DFT results

- amorphous In-Ga-Zn oxide (In:Ga:Zn = 2:1:3), O atom (of a hydroxyl; neighbours Zn at 2.02 Å (which has 5 O), In at 2.17 Å (6 O), Zn at 2.18 Å (5 O); H at 0.981 Å; 0.98 Å from the defect) at interstitial H (charge +1; as a hydroxyl; nearest metals Zn at 2.4 Å, Ga at 2.4 Å, In at 2.4 Å, Zn at 2.6 Å and In at 2.7 Å), 1 eV broadening, energy scale calibrated to ZnO's measured peak: r²SCAN with a full core hole (remark: such values missed their lab check; a learned potential made the glass; includes a lasting rearrangement of the glass) O K-edge onset energy (σ = 0.25 Mb) 533.66 eV, O K-edge XAS centroid (528–548 eV) 539.49 eV, X-ray absorption peak energy Ep (O K edge, 1st of 2 peaks) 537.7 eV, O K-edge absorption peak energy (2nd of 2 peaks) 539.5 eV
- amorphous In-Zn oxide (In:Zn = 2:1), O atom (of a hydroxyl; neighbours Zn at 1.99 Å (which has 4 O), In at 2.15 Å (5 O), Zn at 2.32 Å (5 O); H at 0.987 Å; 0.99 Å from the defect) at interstitial H (charge +1; as a hydroxyl; nearest metals Zn at 2.3 Å, Zn at 2.4 Å, In at 2.7 Å, Zn at 2.9 Å and In at 2.9 Å), 1 eV broadening, energy scale calibrated to ZnO's measured peak: r²SCAN with half a core hole (remark: such values missed their lab check; a learned potential made the glass) O K-edge onset energy (σ = 0.25 Mb) 533.36 eV, O K-edge XAS centroid (528–548 eV) 539.93 eV, X-ray absorption peak energy Ep (O K edge, 1st of 2 peaks) 535.8 eV, O K-edge absorption peak energy (2nd of 2 peaks) 540.3 eV
- amorphous InGaZnO4 of low density (5.53 g/cm³), O atom (neighbours Zn at 1.96 Å (which has 4 O), Zn at 1.98 Å (4 O), In at 2.06 Å (5 O)), defect-free, quenched sample 5, 1 eV broadening, energy scale calibrated to ZnO's measured peak: LAK with a full core hole on r²SCAN geometries (remark: such values missed their lab check; a learned potential made the glass) O K-edge onset energy (σ = 0.25 Mb) 530.56 eV, O K-edge XAS centroid (528–548 eV) 538.26 eV, X-ray absorption peak energy Ep (O K edge, 1st of 2 peaks) 534.4 eV, O K-edge absorption peak energy (2nd of 2 peaks) 540.8 eV
- a-GaZnO (Ga:Zn = 2:1), O atom (neighbours Ga at 1.83 Å (which has 4 O), Zn at 1.96 Å (4 O), Zn at 2.00 Å (4 O)), quenched sample no. 4, free of defects, convolved with a 1 eV broadening function, energies calibrated on the observed peak of ZnO: LAK with a full core hole on r²SCAN geometries (remark: such values missed their lab check; a learned potential made the glass) O K-edge onset energy (σ = 0.25 Mb) 532.39 eV, O K-edge XAS centroid (528–548 eV) 538.17 eV, X-ray absorption peak energy Ep (O K edge, 1st of 2 peaks) 534.4 eV, O K-edge absorption peak energy (2nd of 2 peaks) 538.6 eV
- amorphous phase of In-Ga-Zn-O with 1:3:6 cation stoichiometry, O atom (neighbours Zn at 1.98 Å (which has 4 O), Zn at 2.03 Å (5 O), Zn at 2.05 Å (4 O), In at 2.18 Å (5 O)), quenched sample no. 8, free of defects, convolved with a 1 eV broadening function, energies calibrated on the observed peak of ZnO: r²SCAN with a full core hole (remark: such values missed their lab check; a learned potential made the glass) O K-edge onset energy (σ = 0.25 Mb) 531.80 eV, O K-edge XAS centroid (528–548 eV) 538.43 eV, X-ray absorption peak energy Ep (O K edge, 1st of 2 peaks) 534.0 eV, O K-edge absorption peak energy (2nd of 2 peaks) 539.2 eV
- amorphous In-Ga-Zn oxide (In:Ga:Zn = 2:1:2), O atom (neighbours Zn at 1.86 Å (which has 4 O), Zn at 1.89 Å (4 O), In at 2.10 Å (6 O)), defect-free, quenched sample 6, 1 eV broadening, energy scale calibrated to ZnO's measured peak: r²SCAN with a full core hole (remark: such values missed their lab check; a learned potential made the glass) O K-edge onset energy (σ = 0.25 Mb) 531.37 eV, O K-edge XAS centroid (528–548 eV) 538.70 eV, X-ray absorption peak energy Ep (O K edge, 1st of 4 peaks) 533.8 eV, O K-edge absorption peak energy (2nd of 4 peaks) 538.2 eV, energy of the 3rd of 4 absorption maxima at the oxygen K edge 540.5 eV, energy of the 4th of 4 peaks in the oxygen K-edge X-ray absorption spectrum 547.0 eV
- amorphous phase of In-Ga-Zn-O with 1:4:1 cation stoichiometry, O atom (neighbours Zn at 1.88 Å (which has 4 O), Ga at 1.89 Å (5 O), Zn at 1.99 Å (4 O), Ga at 2.15 Å (5 O)), quenched sample no. 7, free of defects, convolved with a 1 eV broadening function, energies calibrated on the observed peak of ZnO: r²SCAN with a full core hole (remark: such values missed their lab check; a learned potential made the glass) O K-edge onset energy (σ = 0.25 Mb) 532.54 eV, O K-edge XAS centroid (528–548 eV) 539.19 eV, X-ray absorption peak energy Ep (O K edge, 1st of 3 peaks) 533.8 eV, O K-edge absorption peak energy (2nd of 3 peaks) 538.3 eV, energy of the 3rd of 3 absorption maxima at the oxygen K edge 543.3 eV
- amorphous In-Ga oxide (In:Ga = 2:1), O atom (neighbours In at 2.10 Å (which has 6 O), In at 2.12 Å (5 O), In at 2.21 Å (6 O), Ga at 2.29 Å (5 O)), defect-free, quenched sample 5, 1 eV broadening, energy scale calibrated to ZnO's measured peak: r²SCAN with half a core hole (remark: such values missed their lab check; a learned potential made the glass) O K-edge onset energy (σ = 0.25 Mb) 531.39 eV, O K-edge XAS centroid (528–548 eV) 538.78 eV, X-ray absorption peak energy Ep (O K edge, 1st of 4 peaks) 533.7 eV, O K-edge absorption peak energy (2nd of 4 peaks) 536.3 eV, energy of the 3rd of 4 absorption maxima at the oxygen K edge 539.5 eV, energy of the 4th of 4 peaks in the oxygen K-edge X-ray absorption spectrum 547.4 eV
- a-InZnO (In:Zn = 5:1), O atom (neighbours In at 2.06 Å (which has 5 O), In at 2.16 Å (5 O), In at 2.32 Å (6 O); 2.36 Å from the defect) at an O vacancy (charge +2; the missing O was bonded to 4 In; nearest metals In at 2.1 Å, In at 2.2 Å, In at 2.4 Å, In at 2.8 Å and In at 3.6 Å), 1 eV broadening applied, energy calibrant: measured ZnO peak: r²SCAN with a full core hole (remark: such values missed their lab check; a learned potential made the glass) O K-edge onset energy (σ = 0.25 Mb) 530.05 eV, O K-edge XAS centroid (528–548 eV) 538.07 eV, X-ray absorption peak energy Ep (O K edge, 1st of 4 peaks) 533.2 eV, O K-edge absorption peak energy (2nd of 4 peaks) 536.7 eV, energy of the 3rd of 4 absorption maxima at the oxygen K edge 541.9 eV, energy of the 4th of 4 peaks in the oxygen K-edge X-ray absorption spectrum 546.3 eV
- amorphous phase of In-Ga-Zn-O with 10:1:1 cation stoichiometry, O atom (neighbours In at 2.05 Å (which has 5 O), In at 2.07 Å (6 O), In at 2.12 Å (5 O)), quenched sample no. 5, free of defects, convolved with a 1 eV broadening function, energies calibrated on the observed peak of ZnO: r²SCAN with a full core hole (remark: such values missed their lab check; a learned potential made the glass) O K-edge onset energy (σ = 0.25 Mb) 531.66 eV, O K-edge XAS centroid (528–548 eV) 538.25 eV, X-ray absorption peak energy Ep (O K edge, 1st of 2 peaks) 533.5 eV, O K-edge absorption peak energy (2nd of 2 peaks) 539.8 eV
- a-GaZnO (Ga:Zn = 1:2), O atom (neighbours Ga at 1.87 Å (which has 4 O), Zn at 1.99 Å (4 O), Zn at 2.12 Å (4 O), Zn at 2.16 Å (4 O)), quenched sample no. 1, free of defects, convolved with a 1 eV broadening function, energies calibrated on the observed peak of ZnO: r²SCAN with a full core hole (remark: such values missed their lab check; a learned potential made the glass) O K-edge onset energy (σ = 0.25 Mb) 532.60 eV, O K-edge XAS centroid (528–548 eV) 538.24 eV, X-ray absorption peak energy Ep (O K edge, 1st of 2 peaks) 534.0 eV, O K-edge absorption peak energy (2nd of 2 peaks) 543.9 eV
- a-InZnO (In:Zn = 1:3), O atom (neighbours Zn at 1.95 Å (which has 4 O), Zn at 2.05 Å (5 O), In at 2.14 Å (4 O), In at 2.27 Å (6 O); 1.93 Å from the defect) at an O vacancy (charge +2; the missing O was bonded to 1 In and 3 Zn; nearest metals Zn at 2.3 Å, In at 2.3 Å, Zn at 2.6 Å, Zn at 2.7 Å and Zn at 2.7 Å), 1 eV broadening applied, energy calibrant: measured ZnO peak: LAK with a full core hole on r²SCAN geometries (remark: such values missed their lab check; a learned potential made the glass) O K-edge onset energy (σ = 0.25 Mb) 531.47 eV, O K-edge XAS centroid (528–548 eV) 538.37 eV, X-ray absorption peak energy Ep (O K edge, 1st of 3 peaks) 534.6 eV, O K-edge absorption peak energy (2nd of 3 peaks) 541.1 eV, energy of the 3rd of 3 absorption maxima at the oxygen K edge 545.0 eV
- a-GaZnO (Ga:Zn = 1:1), O atom (neighbours Ga at 1.80 Å (which has 4 O), Ga at 1.88 Å (4 O), Zn at 1.95 Å (5 O)), quenched sample no. 4, free of defects, convolved with a 1 eV broadening function, energies calibrated on the observed peak of ZnO: LAK with a full core hole on r²SCAN geometries (remark: such values missed their lab check; a learned potential made the glass) O K-edge onset energy (σ = 0.25 Mb) 532.81 eV, O K-edge XAS centroid (528–548 eV) 538.94 eV, X-ray absorption peak energy Ep (O K edge, 1st of 4 peaks) 534.9 eV, O K-edge absorption peak energy (2nd of 4 peaks) 537.1 eV, energy of the 3rd of 4 absorption maxima at the oxygen K edge 539.2 eV, energy of the 4th of 4 peaks in the oxygen K-edge X-ray absorption spectrum 543.2 eV
- a-InGaO (In:Ga = 1:5), O atom (neighbours Ga at 1.84 Å (which has 4 O), Ga at 1.88 Å (5 O), Ga at 2.07 Å (5 O)), quenched sample no. 1, free of defects, convolved with a 1 eV broadening function, energies calibrated on the observed peak of ZnO: LAK with a full core hole on r²SCAN geometries (remark: such values missed their lab check; a learned potential made the glass) O K-edge onset energy (σ = 0.25 Mb) 532.58 eV, O K-edge XAS centroid (528–548 eV) 538.91 eV, X-ray absorption peak energy Ep (O K edge, 1st of 5 peaks) 534.2 eV, O K-edge absorption peak energy (2nd of 5 peaks) 536.2 eV, energy of the 3rd of 5 absorption maxima at the oxygen K edge 539.9 eV, energy of the 4th of 5 peaks in the oxygen K-edge X-ray absorption spectrum 542.4 eV
- amorphous phase of In-Ga-Zn-O with 1:2:1 cation stoichiometry, O atom (neighbours Ga at 1.83 Å (which has 4 O), Zn at 1.97 Å (5 O), In at 2.05 Å (5 O); 3.6 Å from the defect) at an O vacancy (charge 0; the missing O was bonded to 2 Ga and 2 Zn; nearest metals Ga at 1.3 Å, Zn at 1.8 Å, Zn at 2.0 Å, Ga at 2.4 Å and Ga at 3.2 Å), 1 eV broadening applied, energy calibrant: measured ZnO peak: r²SCAN with half a core hole (remark: such values missed their lab check; a learned potential made the glass; includes a lasting rearrangement of the glass) O K-edge onset energy (σ = 0.25 Mb) 532.24 eV, O K-edge XAS centroid (528–548 eV) 538.73 eV, X-ray absorption peak energy Ep (O K edge, 1st of 2 peaks) 534.0 eV, O K-edge absorption peak energy (2nd of 2 peaks) 536.7 eV
- a-GaZnO (Ga:Zn = 5:1), O atom (neighbours Ga at 1.81 Å (which has 4 O), Ga at 1.83 Å (4 O), Ga at 2.23 Å (5 O)), quenched sample no. 6, free of defects, convolved with a 1 eV broadening function, energies calibrated on the observed peak of ZnO: r²SCAN with half a core hole (remark: such values missed their lab check; a learned potential made the glass) O K-edge onset energy (σ = 0.25 Mb) 532.43 eV, O K-edge XAS centroid (528–548 eV) 539.01 eV, X-ray absorption peak energy Ep (O K edge, 1st of 4 peaks) 536.0 eV, O K-edge absorption peak energy (2nd of 4 peaks) 538.0 eV, energy of the 3rd of 4 absorption maxima at the oxygen K edge 540.7 eV, energy of the 4th of 4 peaks in the oxygen K-edge X-ray absorption spectrum 545.6 eV
- amorphous phase of In-Ga-Zn-O with 2:3:1 cation stoichiometry, O atom (neighbours Ga at 1.90 Å (which has 5 O), Ga at 1.99 Å (5 O), In at 2.22 Å (6 O), In at 2.37 Å (6 O)), quenched sample no. 2, free of defects, convolved with a 1 eV broadening function, energies calibrated on the observed peak of ZnO: LAK with a full core hole on r²SCAN geometries (remark: such values missed their lab check; a learned potential made the glass) O K-edge onset energy (σ = 0.25 Mb) 532.57 eV, O K-edge XAS centroid (528–548 eV) 538.67 eV, X-ray absorption peak energy Ep (O K edge, 1st of 3 peaks) 534.1 eV, O K-edge absorption peak energy (2nd of 3 peaks) 538.4 eV, energy of the 3rd of 3 absorption maxima at the oxygen K edge 543.4 eV
- a-InGaO (In:Ga = 1:2), O atom (neighbours Ga at 1.85 Å (which has 4 O), Ga at 1.89 Å (5 O), In at 2.28 Å (6 O)), quenched sample no. 1, free of defects, convolved with a 1 eV broadening function, energies calibrated on the observed peak of ZnO: LAK with a full core hole on r²SCAN geometries (remark: such values missed their lab check; a learned potential made the glass) O K-edge onset energy (σ = 0.25 Mb) 532.28 eV, O K-edge XAS centroid (528–548 eV) 538.51 eV, X-ray absorption peak energy Ep (O K edge, 1st of 2 peaks) 534.3 eV, O K-edge absorption peak energy (2nd of 2 peaks) 538.6 eV
- a-GaZnO (Ga:Zn = 1:5), O atom (neighbours Ga at 1.83 Å (which has 4 O), Zn at 2.04 Å (4 O), Zn at 2.08 Å (4 O), Zn at 2.23 Å (5 O); 3.88 Å from the defect) at an O vacancy (charge +2; the missing O was bonded to 4 Zn; nearest metals Zn at 1.6 Å, Zn at 1.9 Å, Zn at 2.2 Å, Zn at 2.5 Å and Zn at 3.1 Å), 1 eV broadening applied, energy calibrant: measured ZnO peak: LAK with a full core hole on r²SCAN geometries (remark: such values missed their lab check; a learned potential made the glass; includes a lasting rearrangement of the glass) O K-edge onset energy (σ = 0.25 Mb) 531.94 eV, O K-edge XAS centroid (528–548 eV) 538.46 eV, X-ray absorption peak energy Ep (O K edge, 1st of 3 peaks) 534.0 eV, O K-edge absorption peak energy (2nd of 3 peaks) 538.8 eV, energy of the 3rd of 3 absorption maxima at the oxygen K edge 541.7 eV
- a-InZnO (In:Zn = 1:5), O atom (neighbours Zn at 1.89 Å (which has 4 O), Zn at 1.95 Å (4 O), Zn at 1.97 Å (4 O), Zn at 2.07 Å (4 O); 3.86 Å from the defect) at an O vacancy (charge 0; the missing O was bonded to 2 In and 2 Zn; nearest metals In at 1.5 Å, Zn at 2.0 Å, In at 2.5 Å, Zn at 2.5 Å and Zn at 3.3 Å), 1 eV broadening applied, energy calibrant: measured ZnO peak: LAK with a full core hole on r²SCAN geometries (remark: such values missed their lab check; a learned potential made the glass; includes a lasting rearrangement of the glass) O K-edge onset energy (σ = 0.25 Mb) 531.96 eV, O K-edge XAS centroid (528–548 eV) 538.56 eV, X-ray absorption peak energy Ep (O K edge, 1st of 2 peaks) 535.8 eV, O K-edge absorption peak energy (2nd of 2 peaks) 541.9 eV
- amorphous phase of In-Ga-Zn-O with 1:1:2 cation stoichiometry, O atom (neighbours Zn at 1.83 Å (which has 4 O), Zn at 1.90 Å (4 O), In at 2.04 Å (5 O)), quenched sample no. 6, free of defects, convolved with a 1 eV broadening function, energies calibrated on the observed peak of ZnO: LAK with a full core hole on r²SCAN geometries (remark: such values missed their lab check; a learned potential made the glass) O K-edge onset energy (σ = 0.25 Mb) 531.88 eV, O K-edge XAS centroid (528–548 eV) 538.16 eV, X-ray absorption peak energy Ep (O K edge, 1st of 2 peaks) 536.0 eV, O K-edge absorption peak energy (2nd of 2 peaks) 541.9 eV